Calculated properties

- monoclinic TaMoN₂ (space group C2/m, #12): DFT-PBE mean density of states in a window of roughly ±0.4 eV centred on EF 0.381 states/eV per atom
- rhombohedral Ti₈C₅ (space group R3̄m, #166), at a pressure of 16 GPa: rSCAN mean density of states in a window of roughly ±0.4 eV centred on EF 0.445 states/eV per atom
- monoclinic ordered Ta₀.₅Nb₀.₅C (space group Cm, #8), -1% uniaxial strain parallel to [001]: DFT-PBEsol mean density of states in a window of roughly ±0.4 eV centred on EF 0.331 states/eV per atom, strain-induced change in total energy 1.646 meV atom⁻¹, applied uniaxial stress (σ > 0 for tension) -4.982 GPa
- RuWO5 (space group P4/mmm): DFT-r2SCAN mean density of states in a window of roughly ±0.4 eV centred on EF 0.352 states/eV per atom, spin polarization near EF 23.44 %, maximum local spin moment 1.044 Bohr magnetons
- orthorhombic Mn₂CoNi (space group Pmmm, #47), +2% biaxial strain parallel to (001): DFT-r2SCAN mean density of states in a window of roughly ±0.4 eV centred on EF 0.822 states/eV per atom, spin polarization near EF -45.76 %, maximum local spin moment 3.355 Bohr magnetons
- tetragonal Ba₂Ti₂Fe₂As₄O (space group I4/mmm, #139), +3.6% equibiaxial strain in (001), other strain components zero: rev-vdW-DF2 (remark: doubtful) mean density of states in a window of roughly ±0.4 eV centred on EF 0.755 states/eV per atom
- monoclinic RhPtNi₃Al₁₀ (space group Pm, #6): DFT-PBEsol mean density of states in a window of roughly ±0.4 eV centred on EF 0.401 states/eV per atom
- cubic elemental silver (space group Fm3̄m, #225): WC mean density of states in a window of roughly ±0.4 eV centred on EF 0.271 states/eV per atom
- hexagonal HfV₄C₃ (space group P6₃/mmc, #194): DFT-PBEsol mean density of states in a window of roughly ±0.4 eV centred on EF 0.689 states/eV per atom
- orthorhombic Li₇Ge₂ (space group Cmmm, #65), using the Li₇Sn₂ cell parameters: DFT-PBE mean density of states in a window of roughly ±0.4 eV centred on EF 0.183 states/eV per atom, polycrystalline shear modulus in the Voigt-Reuss-Hill approximation 15.05 GPa, E_Hill 34.07 GPa, Poisson's ratio (Voigt–Reuss–Hill average) 0.132, polycrystalline longitudinal elastic wave velocity vl 4.197 km/s, transverse wave speed cT in a polycrystalline solid 2.732 km/s
- NbMo2VS8 (space group P-6m2): DFT (LDA) mean density of states in a window of roughly ±0.4 eV centred on EF 0.382 states/eV per atom, maximum local spin moment 0.000 Bohr magnetons
- tetragonal Ti₂NbW₃Al₁₀ (space group P4mm, #99): DFT-PBEsol mean density of states in a window of roughly ±0.4 eV centred on EF 0.497 states/eV per atom
- rhombohedral Cd₇SeTe₆ (space group R3̄m, #166): DFT-PBE (remark: doubtful) mean density of states in a window of roughly ±0.4 eV centred on EF 0.321 states/eV per atom
- trigonal platinum diantimonide (space group P31m, #157), using the PtBi₂ cell parameters: PBE+D3(BJ) mean density of states in a window of roughly ±0.4 eV centred on EF 0.444 states/eV per atom
- Ta3V7Ge6 (space group P-62m), +4.5% biaxial strain in the (10-10) plane: DFT-PBE mean density of states in a window of roughly ±0.4 eV centred on EF 0.805 states/eV per atom, strain-induced change in total energy 59.04 meV atom⁻¹, average in-plane stress (tensile positive) 12.64 GPa
- monoclinic TiPt₇Si₅Ge₃ (space group Pm, #6): DFT-PBEsol mean density of states in a window of roughly ±0.4 eV centred on EF 0.401 states/eV per atom